Sr4Bi6Se13 in P21/m | r2SCAN+rVV10 | hole effective mass along b 0.21 m_e | hole effective mass along a 0.30 m_e | hole effective mass along the c axis 3.6 m_e
Li₅HF₄ in No. 166 | r²SCAN | valence-band hole effective mass within the ab plane 1.1 m_e
CsGdTe₂ in No. 194 | r2SCAN+rVV10 | valence-band hole effective mass within the ab plane 0.50 m_e
MgZrPd2Sb2 in I-42d | r²SCAN | valence-band hole effective mass within the ab plane 0.38 m_e | hole effective mass along the c axis 0.29 m_e
AlHI in No. 2 | r2SCAN+rVV10 | m_h* (19° from b*) 0.42 m_e | hole effective mass at 11° from the a axis 0.96 m_e | m_h* (19° from c) 2.5 m_e
RbAgIrF₆ in No. 5 | r²SCAN | hole effective mass along a 14 m_e
rubidium hexafluorohafnate in No. 136 | r²SCAN | valence-band hole effective mass within the ab plane 31 m_e
Ga₃HfBr₇ in No. 8 | r2SCAN+rVV10 | m_h* (3° from c) 0.62 m_e | hole effective mass along b 3.3 m_e | valence-band hole effective mass at an angle of 3° to the reciprocal axis a* 7.7 m_e
LiTlUBr₆ in No. 163 | r2SCAN+U | valence-band hole effective mass within the ab plane 1.5 m_e | hole effective mass along the c axis 2.8 m_e
C₁₃H₈Br₃CuN₂O in No. 7 | r2SCAN+rVV10 | hole effective mass along a 2.3 m_e
C₁₂H₁₂Br₂CdN₂ in No. 15 | r2SCAN+rVV10 | m_h* (7° from c) 3.4 m_e | valence-band hole effective mass at an angle of 7° to the reciprocal axis a* 5.4 m_e | hole effective mass along b 14 m_e
HfNb(PO₄)₃ in No. 161 | r²SCAN | valence-band hole effective mass within the ab plane 6.3 m_e | hole effective mass along the c axis 5.9 m_e
RbPuO(AsO₄) in No. 15 | r²SCAN | hole effective mass along the c axis 2.1 m_e
Sr2ZnPdO5 in Cmc21 | r²SCAN | hole effective mass along a 1.8 m_e | hole effective mass along the c axis 2.8 m_e | hole effective mass along b 3.0 m_e
NaGa(SeO₃)₂ in No. 62 | r²SCAN | hole effective mass along a 1.0 m_e | hole effective mass along the c axis 5.6 m_e | hole effective mass along b 10 m_e
K₂Ti(IO₃)₆ in No. 148 | r²SCAN | valence-band hole effective mass within the ab plane 9.0 m_e | hole effective mass along the c axis 5.1 m_e